Simulation summary

Calculations on delta-Ni2Al3 (cell and coordinates from the r²SCAN meta-GGA) with PBEsol + Boltzmann transport with a constant mean free path (remark: the same calculation in r2SCAN missed its lab check) yield an ordinary low-field Hall coefficient R_H for B ∥ a at 295 K (negative for electrons) of 1.71 ×10⁻¹⁰ m³/C, an ordinary Hall coefficient R_0 in the low-field limit (T = 295 K, H ∥ c, negative for electrons) of 3.10 ×10⁻¹⁰ m³/C and an ordinary R_H at 295 K (low-field limit, directional average, negative if electron-like) of 2.17 ×10⁻¹⁰ m³/C.

Calculations on skutterudite BaPt4Ge12 (cell and coordinates from the r²SCAN meta-GGA) with PBEsol + Boltzmann transport with a constant mean free path (remark: the same calculation in r2SCAN missed its lab check) yield an ordinary Hall coefficient R_0 in the weak-field limit at 295 K (negative for electron-like carriers) of 4.99 ×10⁻¹⁰ m³/C.

Calculations on Ba1 Pt5 (P6/mmm) (cell and coordinates from the r²SCAN meta-GGA) with PBEsol + Boltzmann transport with a constant relaxation time (remark: the same calculation in r2SCAN missed its lab check on Hall coefficients for a constant mean free path; the mean Hall coefficient's sign depends on the scattering that is assumed; may not be converged) yield an ordinary low-field Hall coefficient R_H for B ∥ a at 295 K (negative for electrons) of 0.717 ×10⁻¹⁰ m³/C, an ordinary Hall coefficient R_0 in the low-field limit (T = 295 K, H ∥ c, negative for electrons) of 3.25 ×10⁻¹⁰ m³/C and an ordinary R_H at 295 K (low-field limit, directional average, negative if electron-like) of 1.56 ×10⁻¹⁰ m³/C.

With LAK + Boltzmann transport with a constant relaxation time, we obtain for Heusler YPd2Sn (cell and coordinates from the r²SCAN meta-GGA) (remark: the same calculation in r2SCAN missed its lab check on Hall coefficients for a constant mean free path; the lattice has imaginary phonons at 295 K in one or more functionals) an ordinary Hall coefficient R_0 in the weak-field limit at 295 K (negative for electron-like carriers) of 3.97 ×10⁻¹⁰ m³/C.

With PBEsol + Boltzmann transport with a constant mean free path, we obtain for Mo3B2 (P4/mbm) (r2SCAN structure) (remark: the same calculation in r2SCAN missed its lab check) an ordinary low-field Hall coefficient R_H for B ∥ a at 295 K (negative for electrons) of -1.36 ×10⁻¹⁰ m³/C, an ordinary Hall coefficient R_0 in the low-field limit (T = 295 K, H ∥ c, negative for electrons) of -0.966 ×10⁻¹⁰ m³/C and an ordinary R_H at 295 K (low-field limit, directional average, negative if electron-like) of -1.23 ×10⁻¹⁰ m³/C.

Calculations on Hf2 Hg1 (I4/mmm) with PBEsol + Boltzmann transport with electron-phonon scattering (remark: the same calculation in r2SCAN missed its lab check on Hall coefficients for a constant mean free path; the lattice has imaginary phonons at 295 K in one or more functionals) yield an ordinary low-field Hall coefficient R_H for B ∥ a at 295 K (negative for electrons) of 0.523 ×10⁻¹⁰ m³/C, an ordinary Hall coefficient R_0 in the low-field limit (T = 295 K, H ∥ c, negative for electrons) of 0.919 ×10⁻¹⁰ m³/C, an ordinary R_H at 295 K (low-field limit, directional average, negative if electron-like) of 0.655 ×10⁻¹⁰ m³/C and a 295 K Hall mobility calculated from directional means (phonon scattering only) of 1.1 cm² V⁻¹ s⁻¹.

With r²SCAN + Boltzmann transport with a constant relaxation time, we obtain for Ca2Au2Pb (P4/mbm) (r2SCAN structure) (remark: this method missed its lab check on Hall coefficients for a constant mean free path; the mean Hall coefficient's sign depends on the scattering that is assumed) an ordinary low-field Hall coefficient R_H for B ∥ a at 295 K (negative for electrons) of 0.079 ×10⁻¹⁰ m³/C, an ordinary Hall coefficient R_0 in the low-field limit (T = 295 K, H ∥ c, negative for electrons) of 4.24 ×10⁻¹⁰ m³/C and an ordinary R_H at 295 K (low-field limit, directional average, negative if electron-like) of 1.47 ×10⁻¹⁰ m³/C.

Calculations on NaCl-type tin arsenide (cell and coordinates from the r²SCAN meta-GGA) with r²SCAN with spin–orbit coupling + Boltzmann transport with a constant mean free path (remark: the same calculation in r2SCAN missed its lab check) yield an ordinary Hall coefficient R_0 in the weak-field limit at 295 K (negative for electron-like carriers) of -2.58 ×10⁻¹⁰ m³/C.

Calculations on B4 Ir4 Y1 (P42/n) (cell and coordinates from the r²SCAN meta-GGA) with LAK + Boltzmann transport with a constant mean free path (remark: the same calculation in r2SCAN missed its lab check; so anisotropic that a polycrystal's value can lie far from the mean) yield an ordinary low-field Hall coefficient R_H for B ∥ a at 295 K (negative for electrons) of 6.07 ×10⁻¹⁰ m³/C, an ordinary Hall coefficient R_0 in the low-field limit (T = 295 K, H ∥ c, negative for electrons) of -5.65 ×10⁻¹⁰ m³/C and an ordinary R_H at 295 K (low-field limit, directional average, negative if electron-like) of 2.17 ×10⁻¹⁰ m³/C.

Calculations on Ga9 Rh2 (Pc) (r2SCAN-relaxed structure, b < a < c) with PBEsol + Boltzmann transport with a constant relaxation time (remark: the same calculation in r2SCAN missed its lab check on Hall coefficients for a constant mean free path) yield an ordinary R_H at 295 K (low-field limit, directional average, negative if electron-like) of -0.291 ×10⁻¹⁰ m³/C.

With r²SCAN with spin–orbit coupling + Boltzmann transport with a constant relaxation time, we obtain for Pt1 Sb1 Sr1 (P-6m2) (cell and coordinates from the r²SCAN meta-GGA) (remark: the same calculation in r2SCAN missed its lab check on Hall coefficients for a constant mean free path; without dispersion, so weakly bound layers or chains may lie too far apart; so anisotropic that a polycrystal's value can lie far from the mean) an ordinary low-field Hall coefficient R_H for B ∥ a at 295 K (negative for electrons) of 2.15 ×10⁻¹⁰ m³/C, an ordinary Hall coefficient R_0 in the low-field limit (T = 295 K, H ∥ c, negative for electrons) of 6.20 ×10⁻¹⁰ m³/C and an ordinary R_H at 295 K (low-field limit, directional average, negative if electron-like) of 3.50 ×10⁻¹⁰ m³/C.

Calculations on Lu1 Pb3 (Pm-3m) (cell and coordinates from the r²SCAN meta-GGA) with HSE06 + Boltzmann transport with a constant mean free path (remark: the same calculation in r2SCAN missed its lab check) yield an ordinary Hall coefficient R_0 in the weak-field limit at 295 K (negative for electron-like carriers) of 2.50 ×10⁻¹⁰ m³/C.